DFT results

We ran RPBE on cubic Ag (Fm-3m) (remark: doubtful) and found that its density of states within about 0.2 eV of the Fermi level is 0.283 states/eV per atom.

When hexagonal WReS<sub>2</sub>Te<sub>2</sub> (P-6m2) is calculated with PBE+D3(BJ), the density of states within about 0.2 eV of the Fermi level is 0.385 states/eV per atom.

When SrZnAl2As (P3m1) is calculated with AM05, the density of states within about 0.2 eV of the Fermi level is 0.259 states/eV per atom.

When cubic V<sub>4</sub>CN<sub>3</sub> (Pm-3m) ([001] axis strained by -3.6%, remaining dimensions unchanged) is calculated with DFT-r2SCAN, the density of states within about 0.2 eV of the Fermi level is 0.698 states/eV per atom and the uniaxial stress, positive in tension is -30.84 GPa.

We ran vdW-DF-cx on rhombohedral ZrVWC<sub>2</sub> (R3m) (+2.4% (0001) biaxial strain, out-of-plane dimension fixed) and found that its density of states within about 0.2 eV of the Fermi level is 0.324 states/eV per atom.

We ran r2SCAN+rVV10 on trigonal GeSnC (P3m1) and found that its density of states within about 0.2 eV of the Fermi level is 0.349 states/eV per atom.

When trigonal SnGeSi (P-3m1) (-2.25% strain applied along the [11-20] axis) is calculated with DFT (LDA), the density of states within about 0.2 eV of the Fermi level is 0.070 states/eV per atom.

We ran DFT-PBE on PbSi4C4Sn (P3m1) and found that its density of states within about 0.2 eV of the Fermi level is 0.184 states/eV per atom.

We ran r2SCAN+rVV10 on BiVSe4 (Cm) (at 1 GPa) and found that its density of states within about 0.2 eV of the Fermi level is 0.487 states/eV per atom, its spin polarisation near the Fermi level is 6.37 % and its largest spin moment on one atom is 1.052 μB.

When tetragonal TaAl (P4/mmm) is calculated with DFT-PBE, the density of states within about 0.2 eV of the Fermi level is 0.394 states/eV per atom, the mean Fermi velocity is 5.918 10⁵ m/s and the energy relative to the CuPt type structure is -152.0 meV/atom.

When tetragonal W<sub>2</sub>TiGeSi<sub>5</sub> (I4mm) (biaxial ε<sub>∥</sub> = +3%, (001) plane) is calculated with DFT-PBE, the density of states within about 0.2 eV of the Fermi level is 0.259 states/eV per atom.

When Sn2Si3CGe4 (Imm2) is calculated with DFT-r2SCAN, the density of states within about 0.2 eV of the Fermi level is 0.094 states/eV per atom.

We ran rev-vdW-DF2 on cubic Ga<sub>4</sub>As (P-43m) and found that its density of states within about 0.2 eV of the Fermi level is 0.383 states/eV per atom.

When Hf2Zr2NbN5 (I4/mmm) is calculated with PW91, the density of states within about 0.2 eV of the Fermi level is 0.313 states/eV per atom.

We ran DFT-PBEsol on cubic perovskite CdTiO3 (Pm-3m) and found that its density of states within about 0.2 eV of the Fermi level is 0.017 states/eV per atom.

When fcc Fe (Fm-3m) is calculated with DFT-PBEsol (remark: not the ground state), the density of states within about 0.2 eV of the Fermi level is 1.598 states/eV per atom, the mean Fermi velocity is 3.777 10⁵ m/s and the largest spin moment on one atom is 0.000 μB. Experimentally, Fe (Fm-3m) has an ordered moment of 0.7 μB (γ (fcc), for Fe, approximate, metastable γ-Fe at low temperature).

We ran DFT (LDA) on rhombohedral LiOsO<sub>3</sub> (R-3c) (biaxial ε<sub>∥</sub> = +3%, (0001) plane) and found that its density of states within about 0.2 eV of the Fermi level is 0.516 states/eV per atom.

We ran DFT-r2SCAN on cubic K<sub>2</sub>TaCl<sub>6</sub> (Fm-3m) and found that its density of states within about 0.2 eV of the Fermi level is 0.818 states/eV per atom.

We ran SCAN on trigonal PtGe (P-3m1) (remark: doubtful: it relaxed to a cell whose proportions differ from the given one's by over 8%) and found that its density of states within about 0.2 eV of the Fermi level is 0.385 states/eV per atom.

When CdPb3SeTe3 (P4/mmm) (on the lattice of CdHg3SeTe3) is calculated with PW91 (remark: doubtful), the density of states within about 0.2 eV of the Fermi level is 0.068 states/eV per atom.

When a two-dimensional crystal of Hf<sub>3</sub>S<sub>2</sub>Se<sub>2</sub>Te<sub>2</sub> (both in-plane lattice constants changed by -1%) is calculated with DFT-r2SCAN, the density of states within about 0.2 eV of the Fermi level is 0.136 states/eV per atom.

When tetragonal CsCo<sub>2</sub>As<sub>2</sub> (I4/mmm) is calculated with MS2, the density of states within about 0.2 eV of the Fermi level is 0.337 states/eV per atom.

When Fe2CoPtB2 (Fmm2) (on the lattice of Fe2CoNiB2) is calculated with DFT (LDA), the density of states within about 0.2 eV of the Fermi level is 1.066 states/eV per atom, the spin polarisation near the Fermi level is -36.70 % and the largest spin moment on one atom is 0.932 μB.

We ran LDA (VWN) on trigonal Co<sub>2</sub>Ag (P-3m1) (keeping the Co<sub>2</sub>Pd lattice) and found that its density of states within about 0.2 eV of the Fermi level is 0.743 states/eV per atom, its mean Fermi velocity is 3.864 10⁵ m/s, its spin polarisation near the Fermi level is -56.52 % and its largest spin moment on one atom is 1.661 μB.

When cubic LaB<sub>6</sub> (Pm-3m) (+1.5% strain applied along the [001] axis) is calculated with WC, the density of states within about 0.2 eV of the Fermi level is 0.136 states/eV per atom.

When rhombohedral Ga<sub>4</sub>PbSi (R3m) (-2% strain applied along the [0001] axis) is calculated with DFT-PBEsol, the density of states within about 0.2 eV of the Fermi level is 0.420 states/eV per atom, the energy relative to the unstrained cell is 0.661 meV/atom and the uniaxial stress, positive in tension is -0.454 GPa.

We ran DFT-PBEsol on Hf2ZrMoN4 (P3m1) (at 7.5 GPa) and found that its density of states within about 0.2 eV of the Fermi level is 0.391 states/eV per atom.

We ran rSCAN on Mg3Sb (Pm-3m) and found that its density of states within about 0.2 eV of the Fermi level is 0.382 states/eV per atom.

When tetragonal LiNiO<sub>2</sub> (P4/mmm) (biaxial ε<sub>∥</sub> = -0.75%, (110) plane) is calculated with DFT-PBE, the density of states within about 0.2 eV of the Fermi level is 0.713 states/eV per atom, the mean Fermi velocity is 3.414 10⁵ m/s, the spin polarisation near the Fermi level is -6.85 %, the largest spin moment on one atom is 0.099 μB and the energy relative to the unstrained cell is 1.077 meV/atom.

When orthorhombic TaOS (Pmn2<sub>1</sub>) (at 6 GPa) is calculated with DFT-PBE, the density of states within about 0.2 eV of the Fermi level is 0.482 states/eV per atom.

When WReTe4 (P-6m2) is calculated with rev-vdW-DF2, the density of states within about 0.2 eV of the Fermi level is 0.587 states/eV per atom.

When cubic La<sub>3</sub>Al (Pm-3m) (keeping the La<sub>3</sub>In lattice) is calculated with DFT (LDA), the density of states within about 0.2 eV of the Fermi level is 1.257 states/eV per atom, the mean Fermi velocity is 3.529 10⁵ m/s, the shear modulus (Hill average) is 20.20 GPa, the Young's modulus (Hill average) is 51.63 GPa, the elastic constant C11 is 58.68 GPa and the elastic constant C12 is 28.75 GPa.